Calculated properties

* hexagonal Li2VMo3N6 (space group P63/mcm, no. 193): DFT (r2SCAN) magnetic moment per atom 0.09 μB per atom